According to r²SCAN, BiBaLiTeO$_{6}$ (F$\bar{4}$3m) (remark: without LO-TO splitting) has a highest Γ-point phonon frequency of 736 cm^-1.